Simulation summary

Cs2InCl5 (cesium indium chloride) in P4/mmm
functional: HSE06+BSE
binding energy of the lowest Q = 0 exciton: 1.354 eV
n_BSE(589 nm): 1.790

CoWF6 (cobalt tungsten fluoride) in R-3
functional: r2SCAN meta-GGA
average volume per atom: 13.2 Å³ per atom

Mn2Cl2BrI in Cm, spins parallel
functional: r²SCAN+rVV10
average volume per atom: 26.2 Å³ per atom

BaGeAs2O8 in C2/m, +0.8% biaxial strain in the (001) plane
functional: HSE06 hybrid DFT
calculated band gap E_g: 4.89 eV

Mg2Ga2Te2Se3 in P-3m1
functional: r²SCAN+D3(BJ)
bulk modulus B: 39 GPa

VPt2Se6 (vanadium platinum selenide) in P-3m1
functional: r²SCAN+D3(BJ)
average volume per atom: 20.9 Å³ per atom

Hf6PdGa2 intermetallic in P-62m
functional: DFT (PBEsol)
average volume per atom: 19.4 Å³ per atom

La2Ni3MnGe4 (lanthanum nickel manganese germanide) in P-4m2
functional: MS-B86bl
remark: doubtful
spin polarization near E_F: 2.24 %

MnFeIn in Pnma
functional: DFT (PBEsol)
density ρ: 8.458 g/cm³
average nearest-neighbor distance: 2.574 Å
unit cell dimension a: 5.287 Å
unit-cell edge length b: 4.191 Å
length of lattice vector c: 7.997 Å
In-site bond length averaged over the 12 nearest neighbours: 2.811 Å

CdHg2Zn2Te5 (cadmium mercury zinc telluride) in R3m
functional: r2SCAN meta-GGA
average volume per atom: 32.6 Å³ per atom

Si3As4 in P-43m, -3% uniaxial strain along [111]
functional: DFT (PBEsol)
total energy per atom referenced to zero strain: 7.642 meV/atom
σ_uniaxial (tensile > 0): -3.839 GPa

stannite Cu2HgSiTe4
functional: r²SCAN50
calculated smallest direct gap: 3.001 eV

InAl3Sb2As2 in R3m, -2.25% biaxial strain in the (0001) plane, other dimensions held
functional: HSE06 hybrid DFT
calculated smallest direct gap: 0.441 eV
total energy per atom referenced to zero strain: 13.06 meV/atom
mean in-plane stress σ_∥ (positive = tensile): -3.588 GPa

Ag2ZnCl4 (silver zinc chloride) in Aem2
functional: DFT (PBEsol)
average volume per atom: 24.5 Å³ per atom

VPd4Au3 intermetallic in Fmmm, -3% biaxial strain in the (001) plane, other dimensions held
functional: r2SCAN meta-GGA
average nearest-neighbor distance: 2.715 Å
shortest bond length from V to its first coordination sphere: 2.701 Å
longest center-to-vertex distance in the V coordination polyhedron: 2.761 Å

FeCo4Pt intermetallic in F-43m
functional: DFT (PBEsol)
lowest ω_opt(Γ) (< 0 if imaginary): 59.06 cm-1